Q: What does DFT-PBEsol give for the tungsten impurity atom on the (111) facet of Cu [Fm-3m] (substitutional W in the topmost Cu layer midway between close-packed steps (type B, triangular microfacet), W–W spacing 7.6 Å in the step direction, unreconstructed vicinal (332) with 11.7 Å terraces)?
A: The μ(W) is 0.0 μB.